Mg<sub>3</sub>Zn<sub>2</sub>CdSe<sub>3</sub>Te<sub>3</sub> (#8) by PBEsol+D3 -> electron effective mass 0.14 electron masses